Simulation summary

When WTi₃N₆ (P2/m) is calculated with r2SCAN, the energy of formation is -1.28 eV per atom.
When BaTa3Zn5 (P6/mmm) is calculated with r2SCAN, the energy of formation is -0.06 eV per atom.
We ran r2SCAN+rVV10 on AgGeF₃ (P2₁/c) and found that its energy of formation is -1.93 eV per atom.
We ran r2SCAN on TiGe2 (Cmcm) (no spin) and found that its energy of formation is -0.40 eV per atom.